With hybrid DFT (HSE06), we obtain for Ag2BeGeS4 [I-42m] a magnetic moment per atom of 0.00 μB/atom.
With DFT (r2SCAN), we obtain for Sc5Ga2Sb [I4/mcm] a magnetic moment per atom of 0.26 μB/atom.
With r2SCAN+U, we obtain for Fe2O2(TeO3) [P21/c] a magnetic moment per atom of 0.00 μB/atom.
With r2SCANh, we obtain for MnSc7V8O32 [P1] (remark: the magnetic order is undecided) a magnetic moment per atom of 0.08 μB/atom.